At the PBEsol level, S diffusing interstitially in CuAu-type InGaAs2 (an ordered alloy, path: the lowest for long-range travel within one plane, charge 0) (remark: not checked against measurements) shows a migration barrier of 0.78 eV.
According to PBEsol, diffusion of the pair of substitutional S and a vacancy on Si sites along the coincidence interface of C54 TiSi2(001) with Si-terminated 3C-SiC(111) (surface unit cell ratio 3:7, rotation angle 10.7°, SiC strain 1.6% and 1%, axis convention a < b < c) (remark: the same calculation in r2SCAN missed its lab check; an idealized interface) has a migration barrier (along [110]) of 2.41 eV, a migration barrier (in the plane, perpendicular to [110]) of 2.41 eV, a migration barrier in the easiest direction minus the bulk's of 1.42 eV and a migration barrier in the easiest direction minus the bulk's, plus the segregation energy of -0.92 eV.
According to r2SCAN, diffusion of the interstitial H along the Σ7 (21-30) twin boundary in WC-type TaN (remark: not checked against measurements) has a migration barrier (along [0001]) of 0.49 eV, a migration barrier (along [4-510]) of 2.24 eV, a migration barrier in the easiest direction minus the bulk's of -1.64 eV and a migration barrier in the easiest direction minus the bulk's, plus the segregation energy of -3.02 eV.
According to optB86b-vdW on r2SCAN geometries, Pd diffusing interstitially in hexagonal zirconium boride (ZrB2) (space group P6/mmm, No. 191) (remark: not checked against measurements) has a migration barrier (within the (001) plane) of 3.28 eV, a upper bound on the migration barrier (in all three dimensions) of 3.44 eV, an energy of the true interstitial above the lowest form, where it takes a host atom's site of 2.93 eV and a migration barrier as a true interstitial, never resting on a host atom's site of 0.35 eV.
According to r2SCAN, Mn diffusion by exchange with a vacancy in hexagonal molybdenum carbide (MoC) (space group P-6m2, No. 187) (substitutional on the C site, paired with V_C) (remark: not checked against measurements; activation energies built on it missed their lab check) has a migration barrier (within the (001) plane) of 2.65 eV, a upper bound on the migration barrier (in all three dimensions) of 4.37 eV and a top of the highest hop in which the guest moves (above the lowest guest-vacancy pair) of 1.51 eV.
According to PBEsol on r2SCAN geometries, Ir diffusing interstitially in hexagonal tantalum silicide (TaSi2) (space group P6_222, No. 180) (remark: not checked against measurements) has a migration barrier (along [100]) of 1.93 eV, a migration barrier (in all three dimensions) of 2.33 eV and a solution energy at the highest saddle (against bulk Ir) of 4.67 eV.
At the r2SCAN level, diffusion of the pair of substitutional Sn and a vacancy on Si sites along the (113) twin boundary in C54 TiSi2 (with a the shortest axis and c the longest) (remark: not checked against measurements) shows a migration barrier (along [1-10]) of 1.67 eV, a migration barrier (in the plane, perpendicular to [1-10]) of 2.42 eV, a migration barrier in the easiest direction minus the bulk's of 0.88 eV and a migration barrier in the easiest direction minus the bulk's, plus the segregation energy of -1.83 eV.
According to PBEsol, Au diffusing interstitially in cubic CaF2 (path: the lowest for long-range travel, charge +1) (remark: not checked against measurements) has a migration barrier of 0.86 eV, a migration volume (positive if pressure raises the barrier) of 9.3 Å³, a slope of the migration barrier with tensile biaxial strain in the (001) plane (minimum over orientations) of -96 meV/%, a slope of the migration barrier with tensile biaxial strain in the (001) plane (maximum over orientations) of -24 meV/%, a slope of the migration barrier with tensile strain under uniaxial stress along [110] (minimum over orientations) of -83 meV/% and a slope of the migration barrier with tensile strain under uniaxial stress along [110] (maximum over orientations) of 71 meV/%.